Calculated properties

BiCa2MgSb (#36) | DFT-r2SCAN | ΔEf: -0.99 eV atom⁻¹